First-principles data

According to r2SCAN+SOC, a neutral Cu interstitial in Cd2Hg2STe3 (space group Pmm2) (32-atom cell, from the pure elements) (remark: doubtful: it includes the strain energy of another functional's geometry) has an energy of formation of 1.51 eV.

At the LDA level, Mo2AsP2 (space group Cm) (remark: doubtful: it includes the strain energy of another functional's geometry) shows a ΔHf of -0.48 eV/atom.

According to r2SCAN, Se substituting for As (8-fold site) in Nb4Rh5As5 (space group I-4) (1 in 15) has a substitutional energy of 0.51 eV.

At the r2SCAN level, Co on the Rh site (Co(Rh)) (site 1 of 2) in Al16Rh7Ti6 (space group Fm-3m) (1 of 7 replaced) shows an electronic DOS in a window of about ±0.4 eV centered on the Fermi energy of 0.571 states/eV per atom.

At the LDA level, Sc on the vanadium site (Sc(V)) in VInO4-V (1 of 4 replaced) shows a M_tot per cell of 0.000 μ_B and a max. atomic spin moment ms of 0.000 μ_B.

According to SG4, Rb2NbCl4Br2 (space group I4/mmm) has a mean atomic volume of 29.9 Å³/atom.

According to mBEEF, ZrSiO4 (space group Pmn2_1) has a ΔHf of -2.99 eV/atom. As measured, ZrSiO4 (zircon, I41/amd) has a formation enthalpy of -2031.5 kJ/mol (298 K).

At the HISS level, Zr on the Ti site (Zr(Ti)) (site 1 of 2) in Ti4HfSe8Te2 (space group P-3m1) (1 of 12 replaced) shows an electronic DOS in a window of about ±0.4 eV centered on the Fermi energy of 0.227 states/eV per atom.

At the PBEsol level, neutral C at an interstitial site (C(i)) in Pt2Ti2Mg (space group P4/mbm) (cell size N_atoms = 30) shows an electronic DOS in a window of about ±0.4 eV centered on the Fermi energy of 0.706 states/eV per atom.

At the PBEsol level, Ag on the Mn site (Ag(Mn)) in stannite InMn2CuSe4 (1 of 8 replaced) shows a M_tot per cell of 4 μ_B and a max. atomic spin moment ms of 4.027 μ_B.

At the PBEsol level, a neutral Cu-on-In antisite in Cu2In (space group Cmcm) (36-atom cell, Cu-rich) shows an energy of formation of 0.29 eV.

According to r2SCAN, the neutral C vacancy (V(C)) (site 1 of 5) in CrTi3ZrC5 (space group R3m) (cell size N_atoms = 40) (remark: doubtful: the cells may differ in a second way, such as a distortion that only some of them made, so their differences needn't come from the stated change) has an electronic DOS in a window of about ±0.4 eV centered on the Fermi energy of 0.323 states/eV per atom.

According to PET-OMat-S (machine-learned potential), AgMnSe2 (space group R3m) (remark: not the ground state) has a frequency of the lowest Γ-point optical mode (negative values denote imaginary frequencies) of 42.91 cm⁻¹.

According to HSEsol, the (100) facet of InCuMg2S4 (space group I-42m) (8.4 Å thick film) has a calculated energy gap of 2.29 eV.

According to TM, the (11-20) facet of ZnCaSbH (space group R-3m) (8.6 Å thick film) has a calculated Eg (direct) of 1.276 eV.

At the MACE-MPA-0 (machine-learned potential) level, neutral B at an interstitial site (B(i)) in AuMn3N (space group Pm-3m) (relative to the pure elements, supercell of 35 atoms) (remark: not the ground state) shows an energy of formation of 1.07 eV.

At the HSE06 level, Ta on the In site (Ta(In)) in In2Si2O7 (space group C2/m) (1 of 6 replaced) shows a calculated widest gap in the density of states around EF of 3.288 eV and a calculated energy of the lowest unoccupied state relative to the highest occupied state of 1.559 eV.

According to HISS, the (11-20) facet of In2ZnLa3 (space group P-3m1) (8.1 Å thick film) has a calculated energy gap of 0.00 eV.

At the r2SCAN+rVV10 level, the (110) surface of MgTaNi2 (space group P4/mmm) (8.7 Å film) shows a specific surface energy of 1.98 J/m^2.

According to SOGGA, the (11-20) surface of BaCuZn2 (space group R-3m) (6.4 Å film) has an electronic DOS in a window of about ±0.2 eV centered on the Fermi energy of 0.708 states/eV per atom.

According to r2SCAN+SOC, neutral Al on the Mg site (Al(Mg)) in AlPt4Mg2Si3 (space group P-4m2) (cell size N_atoms = 40) has an electronic DOS in a window of about ±0.4 eV centered on the Fermi energy of 0.372 states/eV per atom.

At the optB86b-vdW level, B6P2AsSb3 (space group P3m1) shows a calculated widest gap in the density of states around EF of 0.394 eV and a calculated energy of the lowest unoccupied state relative to the highest occupied state of 0.394 eV.

At the vdW-DF2 level, Na substituting for Ni in L10 NiPt (space group P4/mmm) (1 in 16) (remark: doubtful: it includes the strain energy of another functional's geometry) shows a substitutional energy of -0.24 eV.

According to HSE06, Pb4S3Se (space group Pmmn) has a cell parameter a of 4.247 Å, a lattice constant b of 6.037 Å, a length of lattice vector c of 17.01 Å, a crystallographic density Dx of 7.646 g/cm3, an average nearest-neighbor distance ⟨dNN⟩ of 2.986 Å and a closest atom–atom distance of 2.976 Å.